low-cristobalite SiO2(101) carrying 4.9 single (Q³) SiOH groups per 100 Å², reaction O-SiH2(NEt2)* + H2O2 → O-SiH2(OOH)* + HNEt2 (co-reactant's ligand exchange; following O-H* + SiH2(NEt2)2 → O-SiH2(NEt2)* + HNEt2; the grafted Si is bonded to one O of the surface), 1.63 nm² cell by HSE06-D3(BJ)//r²SCAN+rVV10 => calculated pre-reaction bandgap of the thin slab with surface states included 6.03 eV, pre-reaction HOMO level of the slab relative to E_vac -6.91 eV, slab LUMO energy relative to vacuum before the reaction step -0.88 eV
NH2/NH-terminated β-Si3N4(0001) (6.0 and 6.0 nm⁻², respectively), reaction N-H* + N-ZnEt* → (N)2Zn* + C2H6 (later ligand exchange; following N-H* + ZnEt2 → N-ZnEt* + C2H6; the grafted Zn is bonded to one N and one NH2 of the surface), 1.50 nm² cell by r²SCAN+rVV10 => calculated pre-reaction bandgap of the thin slab with surface states included 3.70 eV, calculated E_LUMO − E_HOMO of the thin slab in the TS configuration (surface states counted) 3.29 eV